First-principles data

Crystal & Symmetry & System & Method & Result \\
\hline
IrIn2 & P-62m, #189 & - & GGA-PBEsol & lowest q = 0 optical phonon frequency ν_opt (minus sign if imaginary) 78.39 cm⁻¹ \\
WGe2 & I4/mmm & -1% uniaxial strain along [110] & HSE & electronic density of states near the Fermi level (within about 0.2 eV) 0.114 states/eV per atom; E_strained − E_unstrained 1.984 meV per atom; applied uniaxial stress (σ > 0 for tension) -4.286 GPa \\